Calculated properties

According to HSE06 hybrid DFT, FeOBr in Pmmn has a computed E_g (monolayer) of 2.33 eV.